Task: estimate the PBEsol ΔSCF on r²SCAN geometries result for a P atom occupying a Si lattice site adjacent to a H interstitial in alpha-quartz silicon dioxide (space group P3_221) (charge 0, atom: O with 1 P at 1.63 Å and 1 Si at 1.64 Å, 1.6 Å from the defect) (remark: such values missed their lab check).
Answer: O 1s core-level shift relative to the perfect crystal -0.01 eV

Task: estimate the r2SCAN result for the O atom (of those within 4 Å) whose 1s level changes most at an O vacancy (charge +2) in a-InGaZnO4 (cooling rate 3 K/ps) (remark: such values missed their lab check; a learned potential made the glass; some sites aren't minima in HSE06; some sites include a lasting rearrangement of the glass).
Answer: size of the quadrupole coupling C_Q of ¹⁷O (mean over the 3 sites where it's bonded to 1 In, 2 Ga and 1 Zn) 3.81 MHz, size of the quadrupole coupling C_Q of ¹⁷O (mean over the 3 sites where it's bonded to 1 In, 1 Ga and 1 Zn) 4.30 MHz and size of the quadrupole coupling C_Q of ¹⁷O (mean over the 3 sites where it's bonded to 1 In, 1 Ga and 2 Zn) 2.59 MHz

Task: estimate the LAK on r²SCAN geometries result for an O atom (bonded to 3 In and 1 Ga; 3.60 Å from the defect) at an O vacancy (charge +2; the missing O was bonded to 4 In; nearest metals In at 2.3 Å, In at 2.3 Å, In at 2.5 Å, In at 2.6 Å and Ga at 3.7 Å) in amorphous phase of In-Ga-Zn-O with 4:1:1 cation stoichiometry (remark: such values missed their lab check; a learned potential made the glass).
Answer: C_Q(¹⁷O) 2.87 MHz

Task: estimate the r²SCAN + T-matrix and Boltzmann transport result for a C atom occupying a Be lattice site in bromellite (beryllia) (charge -4, C relaxed off the site, like an interstitial beside a vacancy, no free-carrier scattering, 1e20 defects/cm³) (remark: this method missed its lab check on dopants that give free carriers; the defect's scattering is probably a little low).
Answer: mean inverse phonon lifetime at 3 THz from defect-induced force-constant changes alone 10 ns⁻¹, mean inverse phonon lifetime at 4 THz from defect-induced force-constant changes alone 48 ns⁻¹, mean inverse phonon lifetime at 6 THz from defect-induced force-constant changes alone 270 ns⁻¹, mean inverse phonon lifetime at 8 THz from defect-induced force-constant changes alone 300 ns⁻¹, mean inverse phonon lifetime at 12 THz from defect-induced force-constant changes alone 290 ns⁻¹ and mean inverse phonon lifetime at 16 THz from defect-induced force-constant changes alone 350 ns⁻¹

Task: estimate the PBEsol + Boltzmann transport result for I4/mmm Pt2Si(112) with one adsorbed Cl atom per cell (137 Å² surface cell) (remark: the same calculation in r2SCAN missed its lab check on pure metals).
Answer: diffusivity of surface scattering, 1 - p (0 if perfectly specular) 0.830, excess resistivity × film thickness per surface, thick-film limit, mean over current directions 25.07 μΩ cm nm, (ρ − ρ_bulk)·d per surface of a thick film, current parallel to [11-1] 20.86 μΩ cm nm, (ρ − ρ_bulk)·d per surface of a thick film, current parallel to [1-10] 29.25 μΩ cm nm, diffuse surface scattering cross section per defect 6.9 Å² and increase in ρt over the clean surface, normalized to 1 defect per nm² 2.08 μΩ cm nm

Task: estimate the RPBE result for B at the Σ19 (116)[1-10] symmetric tilt grain boundary in bcc Mo (1.63 solute atoms per nm²) (remark: the same calculation in r2SCAN missed its lab check).
Answer: solute segregation energy from its most stable site in bulk Mo to the most favourable segregation site (negative for exothermic segregation) -3.10 eV

Q: What does r²SCAN+rVV10 give for the etch step CH2F2(g) → CH2F (on 1 Hf and 1 O) + F (on 1 Hf) (CH2F2 breaking its C-F bond) on clean m-HfO2(-111) (1.31 nm² cell)?
A: The atomic charge of the reacting Hf atom at the transition state from Bader analysis is 2.75 e, the atomic charge of the reacting O atom at the transition state from Bader analysis is -1.23 e, the atomic charge of the reacting C atom at the transition state from Bader analysis is 0.89 e and the atomic charge of the reacting F atom at the transition state from Bader analysis is -0.69 e.

Task: estimate the HSE06 on r²SCAN geometries result for an H atom (neighbours Ga at 1.66 Å (which has 3 O), Ga at 1.78 Å (4 O); nearest O at 2.56 and 2.57 Å) at an O vacancy holding one H (charge 0; as H on metal; the missing O was bonded to 3 Ga; nearest metals Ga at 1.7 Å, Ga at 1.8 Å, Ga at 2.4 Å, Ga at 3.4 Å and Ga at 3.7 Å) in a-Ga-Zn-O (cation ratio Ga:Zn = 5:1) (remark: a learned potential made the glass; this form is never the stable one in HSE06).
Answer: s-channel spin population in the atom's projector augmented-wave sphere 0.001 electrons

Q: What does r²SCAN+rVV10 give for the reaction GeH2(g) → GeH2* (addition to dangling bonds; the Ge atom bridges the two sites) at two bonded surface atoms (bare Si and bare Si) on otherwise H-covered Si(110) (1.25 nm² cell)?
A: The interatomic distance of the shorter of the two new Ge-Si bonds after the reaction is 2.39 Å and the bond length d_Ge–Si in the reaction product (longer of two new bonds) is 2.39 Å.

Task: estimate the r²SCAN + T-matrix and Boltzmann transport result for a vanadium atom occupying an Al lattice site in zinc-blende aluminum arsenide (space group F-43m) (neutral, 2 unpaired electrons, 1e20 defects/cm³, 300 K, relaxation-time approximation) (remark: this method missed its lab check; leaves out scattering by the defect's spin or reorientation).
Answer: vibrational frequency below which modes carry 50% of the phonon heat flux 2.0 THz and phonon MFP at 50% thermal conductivity accumulation 290 nm

Task: estimate the rev-vdW-DF2 result for the CH3CH(CH3)NC(CH3)(O)NCH(CH3)CH3* fragmentation step giving CH3CH(CH3)NC(CH3)O* + CH3CH(CH3)N* on an Cu(111) slab (remark: this method missed its lab check).
Answer: intrinsic activation energy of the surface step, from the adsorbed reactant 0.22 eV

Task: estimate the r2SCAN result for an H atom (neighbours Zn at 1.74 Å (which has 3 O), In at 1.86 Å (4 O); nearest O at 2.63 and 2.63 Å) at an O vacancy holding one H (charge +1; as H on metal; the missing O was bonded to 1 In and 3 Zn; nearest metals Zn at 1.9 Å, In at 2.1 Å, Zn at 2.3 Å, Zn at 2.8 Å and Zn at 3.2 Å) in a-In-Zn-O (cation ratio In:Zn = 1:3) (remark: such values missed their lab check, which had only other elements; a learned potential made the glass).
Answer: ²H quadrupolar coupling constant (C_Q) 0.061 MHz and quadrupolar asymmetry 0.27

Task: estimate the ωB97X-D3(BJ) result for gas-phase abstraction from SiCl(CH3)3 by SiH3 to form Si(CH3)3 and SiH3Cl.
Answer: newly formed Si–Cl bond distance in product 2 2.05 Å, Mayer bond index for the Si-Cl bond formed in the second product 1.13 and Hirshfeld partial charge q(Si) in the second product 0.34 e

Task: estimate the rev-vdW-DF2 result for star-C4 adsorbed on Al/Sc-terminated Al3Sc(111) (star-C4: three bare carbon atoms around a fourth) (remark: this method missed its lab check).
Answer: formation energy with CH4(g) and H2(g) as reference states 6.78 eV

Q: What does PBEsol give for Ru-site S at the commensurate RuAl(110)/TaN(0001) heterointerface, with TaN in the WC structure type and Ta-terminated (one solute atom per 1.51 nm², matched at 6:10 surface cells, rotated by 24.7°, TaN strained by 1.6% and -0.5%) (remark: the same calculation in r2SCAN missed its lab check; an idealized interface, with no sites tried inside the TaN; the conductor would break within itself first)?
A: The Rice-Wang change in cleavage work per impurity atom (negative when embrittling), impurity left on the TaN side of the cleaved interface is -3.28 eV.

Task: estimate the HSE06 result for an N dangling bond (backed by three Al) with added H near the interface of Al2O3 on Al0.25Ga0.75N(0001) (1.3 Å into the Al0.25Ga0.75N from interface 2, the N face, (000-1), of Al0.25Ga0.75N against Al2O3) (remark: one site in one model).
Answer: net spin moment of the cell at charge 0 0.00 μB